First-principles data

| crystal | space group | system | method | cell volume per atom [Å³ per atom] |
|---|---|---|---|---|
| orthorhombic GaInNAs | Pmm2, no. 25 | under biaxial strain of -2% in the (100) plane | PET-OMat-S (machine-learned potential) | 19.2 |